formula  symmetry  theory  result
CaZrO3  R-3, #148  r2SCAN meta-GGA  calculated smallest valence-to-conduction band separation at the same k-point 5.43 eV
hexagonal CdSe(10-10) deposited on tetragonal HgCdTe2(100) [zincblende (110)]  -  r2SCAN+rVV10 with HSE06 band edges  valence band discontinuity ΔEv (positive if higher in CdSe) -0.648 eV; conduction band discontinuity ΔEc (positive if higher in CdSe) 0.377 eV